Simulation summary

formula	space group	functional	result
BaCo2P2O8	#148	r2SCAN+U	C15 0.2 GPa
CoFeP2	#26	r²SCAN	C11 339 GPa; C12 136 GPa; C13 107 GPa; C22 387 GPa; C23 106 GPa; C33 439 GPa
V4SrO8	#12	r2SCAN+U	C46 2.7 GPa
Al10Ru2Ce	#63	r²SCAN	C44 79.4 GPa; C55 82.9 GPa; C66 66.9 GPa